Calculations on a tetragonal Mn9Cu3Ga4(110) slab in No. 123 with DFT-r2SCAN yield a surface energy of 1.35 J/m².
With DFT-r2SCAN, we obtain for the (130) surface of Li2Mn2GaTe5 in P1 a surface energy of 0.33 J/m².
With DFT-r2SCAN, we obtain for an orthorhombic K2Mg2Al2(OH)F11(010) slab in No. 19 a surface energy of 0.54 J/m².
Calculations on a tetragonal Mn2HgGa(110) slab in No. 123 with DFT-r2SCAN yield a surface energy of 0.97 J/m².
With r²SCAN+U, we obtain for an orthorhombic MoF3(001) slab in No. 63 a surface energy of 0.78 J/m².
Calculations on an orthorhombic BiPO4(021) slab in No. 63 with DFT-r2SCAN yield a surface energy of 0.46 J/m².
Calculations on a tetragonal Cs2Au2Sn(103) slab in No. 141 with DFT-r2SCAN (remark: perhaps lowered by a distortion) yield a surface energy of 0.25 J/m².
Calculations on the (100) surface of NaSbO3 in Pm-3m with DFT-r2SCAN (remark: perhaps lowered by a distortion) yield a surface energy of 1.21 J/m².
Calculations on the (10-12) surface of Zr2Nb3Fe7 in P-3m1 with DFT-PBEsol yield a surface energy of 2.75 J/m².
Calculations on the (0001) surface of Bi6IrO12 in R-3 with DFT-r2SCAN (remark: perhaps lowered by a distortion) yield a surface energy of 0.40 J/m².
Calculations on a cubic Th3As4(611) slab in No. 220 with r²SCAN+rVV10 (remark: may be polar) yield a surface energy of 1.43 J/m².
With DFT-r2SCAN, we obtain for a monoclinic CaYMnZrO6(310) slab in No. 9 a surface energy of 1.19 J/m².
With DFT-r2SCAN, we obtain for a monoclinic La3Mg4Sb5O21(30-1) slab in No. 5 (remark: may be polar) a surface energy of 1.22 J/m².
With DFT-r2SCAN, we obtain for the (111) facet of trüstedtite (Ni3Se4) a surface energy of 0.68 J/m².
With DFT-r2SCAN, we obtain for an orthorhombic Mo6Co5Si7(100) slab in No. 40 (without spin polarization) a surface energy of 2.48 J/m².
With DFT-r2SCAN, we obtain for the (102) surface of YPaOs in Pnma a surface energy of 1.39 J/m².
With DFT-r2SCAN, we obtain for a cubic Co3CuN(210) slab in No. 221 a surface energy of 1.98 J/m².
Calculations on a trigonal NbV3Cr4Al4(01-14) slab in No. 164 with DFT-r2SCAN yield a surface energy of 2.05 J/m².
With DFT-r2SCAN, we obtain for a fluorite-type HgF2(111) slab a surface energy of 0.34 J/m².
With DFT-r2SCAN, we obtain for the (110) surface of NaCaAs in F-43m a surface energy of 0.60 J/m².
With DFT-r2SCAN, we obtain for an orthorhombic Fe3Al2B2(111) slab in No. 65 a surface energy of 1.91 J/m².
With r²SCAN+rVV10, we obtain for an orthorhombic In12P10S3(010) slab in No. 36 a surface energy of 0.68 J/m².
Calculations on a tetragonal Zr2Co2In(111) slab in No. 127 with DFT-r2SCAN yield a surface energy of 1.88 J/m².
With DFT-r2SCAN, we obtain for an orthorhombic Li2BeO2(121) slab in No. 72 a surface energy of 0.74 J/m².